yttrium tantalum oxide (YTa<sub>3</sub>O<sub>9</sub>) in No. 11; DFT-r2SCAN; lattice contribution to the thermal conductivity along a at room temperature (Boltzmann transport, r2SCAN functional): 4.58 W/m·K; lattice thermal conductivity along the b axis at room temperature (BTE, r2SCAN): 8.20 W/m·K; lattice thermal conductivity κ<sub>L</sub> in the c direction at room temperature from the phonon BTE with the r2SCAN functional: 4.84 W/m·K; Λ<sub>50</sub> at room temperature (phonon BTE, r2SCAN): 20.8 nm; r2SCAN-BTE orientationally averaged lattice thermal conductivity at room temperature in the isotopically pure limit: 5.87 W/m·K; r2SCAN BTE 4ph share of heat-carrying phonon scattering at room temperature: 6.1 %
K-Au compound KAu<sub>2</sub> in No. 227; DFT-PBEsol; enthalpy of formation: -0.2 eV atom⁻¹
lithium silver sulfide (LiAgS) in No. 166; r2SCAN+D4; enthalpy of formation: -0.8 eV atom⁻¹
tungsten phosphide (WP) in No. 109, spin-orbit: if heavy; the Boltzmann equation for a metal (on r2SCAN's electron-phonon coupling, with PBEsol's spin-orbit correction); ρ<sub>ph</sub>(300 K) from r2SCAN with any SOC correction: 27.18 μΩ cm; electrical resistivity due to phonon scattering at room temperature in the direction of highest conductivity (r²SCAN plus any spin-orbit coupling correction): 24.47 μΩ cm; resistivity along the most resistive direction divided by that along the least resistive (r²SCAN, any spin-orbit correction included): 1.18; electron MFP at room temperature (r²SCAN, incl. SOC correction if any): 4.5 nm; electron Drude lifetime τ<sub>D</sub> at room temperature from r2SCAN, with spin–orbit correction if any: 7.1 fs; square-wire resistivity ρ (w = 8 nm, T = 300 K): 33.9 μΩ cm
PdTl<sub>2</sub>As<sub>4</sub>Se<sub>8</sub> in No. 2, temperature: 300; r2SCAN+rVV10; highest principal lattice thermal conductivity (LTC) at room temperature from an r2SCAN phonon BTE calculation: 0.55 W/m·K; r2SCAN-BTE orientationally averaged lattice thermal conductivity at room temperature in the isotopically pure limit: 0.39 W/m·K; r2SCAN BTE 4ph share of heat-carrying phonon scattering at room temperature: 17.2 %; Λ<sub>50</sub> at room temperature (phonon BTE, r2SCAN): 6.1 nm; lattice contribution to the thermal conductivity along a at room temperature (Boltzmann transport, r2SCAN functional): 0.55 W/m·K; lattice thermal conductivity along the b axis at room temperature (BTE, r2SCAN): 0.32 W/m·K
K-Pd compound K<sub>4</sub>Pd in No. 63; r2SCAN+rVV10; modulus of rigidity: 3 GPa; Young modulus: 8 GPa
mercury indium selenide (HgIn<sub>2</sub>Se<sub>2</sub>) in No. 187; DFT-r2SCAN; enthalpy of formation: -0.5 eV atom⁻¹
Na-Pd-Hg-Pb compound NaPd<sub>3</sub>HgPb<sub>4</sub> in No. 191; DFT-r2SCAN; V/N: 25 Å3/atom
NbTiBaKO<sub>6</sub> in No. 6; DFT-HSE06; computed min. direct gap: 3.53 eV; bandgap calculated with spin–orbit coupling (SOC): 3.52 eV
AlHgSbTe in No. 160; DFT-r2SCAN; modulus of rigidity: 22 GPa; Young modulus: 57 GPa
ordered Ga<sub>0.75</sub>Al<sub>0.25</sub> in No. 8; DFT-r2SCAN; V/N: 19 Å3/atom
La-Bi compound LaBi in No. 225, temperature: 300, grain: 50; Boltzmann equation in PET-MAD, on a structure that the potential relaxed and DFT didn't; mean LTC at room temperature (phonon Boltzmann equation, machine-learned force field): 7.66 W/m·K; lattice contribution to the thermal conductivity at room temperature, maximum over all directions (Boltzmann transport, machine-learnt potential): 7.66 W/m·K; lattice thermal conductivity along the least conductive direction at room temperature (BTE, machine-learned potential): 7.66 W/m·K; ratio of maximum to minimum directional lattice thermal conductivity at room temperature from the Boltzmann transport equation with a machine learning interatomic potential: 1.00; κ<sub>L</sub>,avg (300 K, isotopically pure, BTE, MLIP): 7.66 W/m·K; average fractional linewidth Γ/ω at room temperature from the phonon BTE with an ML potential: 1.44 %
zirconium tungsten oxide (ZrW<sub>2</sub>O<sub>8</sub>) in No. 163; DFT-r2SCAN; density: 5.53 g/cc; decomposition energy ΔE<sub>d</sub> (compound minus competing phases): 49 meV/atom; cohesive energy per atom: 6.69 eV atom⁻¹ [observed: ZrW2O8 (cubic, ordered, P213): density 5.0345 g/cm³ (0.3 K)]
V<sub>2</sub>Ti<sub>2</sub>BeMgO<sub>8</sub> in No. 36; r2SCAN+U; enthalpy of formation: -2.9 eV atom⁻¹
zirconium vanadium silicide (Zr<sub>3</sub>V<sub>5</sub>Si) in No. 12; DFT-r2SCAN; incompressibility: 107 GPa
potassium mercury antimonide (KHgSb) in No. 194; r2SCAN+rVV10; V/N: 33 Å3/atom
Fe-Co-Ni compound FeCoNi<sub>4</sub> in No. 12; DFT-r2SCAN; V/N: 11 Å3/atom
ZnGeSe3 in C2221; r2SCAN+rVV10; enthalpy of formation: -0.5 eV atom⁻¹
RbB<sub>4</sub>N<sub>4</sub> in No. 164; r2SCAN+rVV10, from the optical spectrum; Drude plasma frequency: 2.45 eV
silver gallium aluminum phosphide (AgGaAlP<sub>5</sub>) in No. 82, (110) facet; DFT-r2SCAN; surface energy: 1.0 J/m2
HgW2Se4 in P-3m1; r2SCAN+rVV10; enthalpy of formation: -0.5 eV atom⁻¹
Cu<sub>2</sub>AgPSe<sub>4</sub> in No. 121, temperature: 600, carriers: holes, doping: 19; AMSET, without screening, in r2SCAN with spin-orbit coupling; AMSET-calculated hole mobility μ<sub>h</sub> at 600 K: 36 cm²/(V s); S (AMSET, p = 10¹⁹ cm⁻³, T = 600 K): 457 μV/K; AMSET power factor S²σ at optimal hole doping at 600 K: 34.8 μW/(cm K²)
ilmenite AgSbO<sub>3</sub> in No. 148; DFT-r2SCAN (remark: without LO-TO splitting); maximum zone-center phonon frequency (no LO-TO splitting): 642 1/cm
rock-salt ZrC; DFT-PBEsol; enthalpy of formation: -0.9 eV atom⁻¹ [observed: formation enthalpy -196.65 kJ/mol (298 K)]
Ni2BeSi in Fm-3m; DFT-r2SCAN; line resistivity at 8 nm linewidth and 300 K (square cross-section, r2SCAN): 17.5 μΩ cm
Cs2Tl2PtSn2Te9 in Fmmm; r2SCAN+rVV10; magnetic moment: 0.0 μB per atom
Ag-Al compound AgAl in No. 187; r2SCAN+rVV10; density: 6.90 g/cc; decomposition energy ΔE<sub>d</sub> (compound minus competing phases): 23 meV/atom; cohesive energy per atom: 3.47 eV atom⁻¹; D(E<sub>F</sub>): 0.21 per eV per atom
hafnium vanadium oxide (Hf<sub>3</sub>V<sub>4</sub>O<sub>16</sub>) in No. 2; r2SCAN+U; enthalpy of formation: -2.9 eV atom⁻¹
coesite (SiO<sub>2</sub>) in No. 15, temperature: 600; Boltzmann equation in r2SCAN; mean phonon thermal conductivity at 600 K calculated with the r2SCAN functional: 4.2 W/m·K; minimum principal component of κ<sub>ph</sub>(600 K) from the BTE at the r²SCAN level: 3.42 W/m·K; highest-to-lowest directional ratio of lattice thermal conductivity κ<sub>l</sub> at 600 K obtained by solving the BTE with r2SCAN force constants: 1.46; ⟨Γ/ω⟩ (phonon BTE, r2SCAN, 600 K): 2.80 %; wave-like tunneling fraction of the lattice thermal conductivity at 600 K from the Boltzmann transport equation with r2SCAN: 23.00 %
ScHf3C4 in Pm-3m; DFT-r2SCAN; modulus of rigidity: 161 GPa; Young modulus: 389 GPa
scandium aluminum oxide (ScAlO<sub>3</sub>) in No. 185; DFT-HSE06; magnetic moment: 0.0 μB per atom
yttrium bismuth telluride (Y<sub>4</sub>BiTe<sub>4</sub>) in No. 164; r2SCAN+rVV10; incompressibility: 35 GPa